r2SCAN gives Sc6CoGe2 (P-62m, #189) a formation enthalpy of -0.56 eV per atom.
r²SCAN+rVV10 gives HgZn2S3 (Fdd2, #43) a formation enthalpy of -0.71 eV per atom.
r2SCAN predicts that Sc6Ni2Pd (Immm, #71) has a formation enthalpy of -0.43 eV per atom.
r2SCAN predicts that magnesium nickel hydride (Mg2NiH4) (C2/c, #15) has a formation enthalpy of -0.30 eV per atom.
r²SCAN+rVV10 gives BeSnP2 (I-42d, #122) a formation enthalpy of -0.30 eV per atom.
r²SCAN+U gives Ba3Mn2RuO9 (R3m, #160) a formation enthalpy of -2.39 eV per atom.
As measured, AlPO4 (phase not stated) has a formation enthalpy of -1733.8 kJ/mol (single crystal, 298 K). r2SCAN gives AlVO4-type aluminum phosphate a formation enthalpy of -2.82 eV per atom.
HSE06 gives murdochite-type Ni6MnO8 a formation enthalpy of -1.54 eV per atom.
r2SCAN gives Sc5ZrCo4 (Cm) a formation enthalpy of -0.15 eV per atom.
r2SCAN predicts that MgSn2O5 (C2/c, #15) has a formation enthalpy of -2.09 eV per atom.
r²SCAN+rVV10 gives Y5Ge6 (Cmcm, #63) a formation enthalpy of -0.93 eV per atom.
r²SCAN+rVV10 predicts that calcium plumbate (Ca2PbO4) (Pbam, #55) has a formation enthalpy of -2.43 eV per atom.
r2SCAN gives Ba2NbVO6 (I4/mmm, #139) a formation enthalpy of -3.12 eV per atom.
r2SCAN predicts that CsK2CoO2 (I4/mmm, #139) has a formation enthalpy of -1.23 eV per atom.
r2SCAN gives Mn4Al5 (C2/m) a formation enthalpy of -0.28 eV per atom.
r²SCAN+rVV10 gives K3TaTe4 (I-43m) a formation enthalpy of -0.92 eV per atom.
r2SCAN predicts that indium disilicate (In2Si2O7) (C2/m, #12) has a formation enthalpy of -2.51 eV per atom.
r2SCAN predicts that Ni8PdS8 (Fm-3m, #225) has a formation enthalpy of -0.45 eV per atom.
HSE06 predicts that Mg2ZnWO6 (R3, #146) has a formation enthalpy of -2.30 eV per atom.
r2SCAN gives Ti3GeC (Cmcm, #63) a formation enthalpy of -0.86 eV per atom.
r2SCAN gives CaZnSn (P63/mmc) a formation enthalpy of -0.57 eV per atom.
r2SCAN predicts that Al2SiTe (I-42d, #122) has a formation enthalpy of -0.20 eV per atom.
r²SCAN+U predicts that Cu2CoTeO6 (I212121, #24) has a formation enthalpy of -1.08 eV per atom.
r2SCAN gives Ba2ScO4 (I4/mmm) a formation enthalpy of -3.01 eV per atom.
r2SCAN predicts that chalcopyrite CdSnSb2 has a formation enthalpy of -0.09 eV per atom.
r²SCAN+rVV10 predicts that Sc5SiTe5 (C2/m, #12) has a formation enthalpy of -1.31 eV per atom.
r2SCAN predicts that Sr2BiIrO6 (C2/m, #12) has a formation enthalpy of -1.89 eV per atom.
Experimentally, Mg3N2 (Ia-3) has a formation enthalpy of -110.24 kcal/mol (298.15 K). r2SCAN predicts that magnesium nitride (Mg3N2) (Ia-3, #206) has a formation enthalpy of -0.92 eV per atom.
r2SCAN gives Th2PbC2 (C2/c, #15) a formation enthalpy of -0.47 eV per atom.
r2SCAN gives Li2Cu2ZrSe4 (C2/m, #12) a formation enthalpy of -1.06 eV per atom.
r2SCAN predicts that Sr2HfRuO6 (I4/m, #87) has a formation enthalpy of -2.84 eV per atom.
revTPSS gives BaRh2Ge2 (I4/mmm, #139) a formation enthalpy of -0.75 eV per atom.